Ni-Al compound Ni2Al3 [P-3m1], germanium dopant on a nickel site (Ge_Ni), chemical-potential range limited by precipitation of the pure elements or by vacancies forming spontaneously, without other compounds as competing phases
functional: optB86b-vdW on r2SCAN geometries
remark: not checked against measurements
solution energy (Ni-rich, Ge from bulk Ge): 2.04 eV
solution energy (Al-rich, Ge from bulk Ge): 0.50 eV

V2AlC (vanadium aluminum carbide) [P63/mmc], N at a vacancy trap on the Al sublattice, N coordinated by 2 Al and 2 V, vacancy formation energy included, N from NH3 releasing H2, removed Al referenced to elemental Al
functional: PBEsol on rescaled r2SCAN geometries
remark: not checked against measurements
solution energy (without zero-point energy): 3.11 eV
solution energy (with zero-point energy from r2SCAN): 2.69 eV

Mo3Al [Pm-3n], Au on Al's site, rich limits set by the pure elements or spontaneous vacancies, ignoring other compounds
functional: RPBE on r2SCAN geometries
remark: not checked against measurements
solution energy (Mo-rich, Au from bulk Au): 0.71 eV
solution energy (Al-rich, Au from bulk Au): 1.63 eV

Ti5Si3 [P63/mcm], interstitial Rh
functional: PBEsol on r2SCAN geometries
remark: not checked against measurements
solution energy (against bulk Rh): 0.32 eV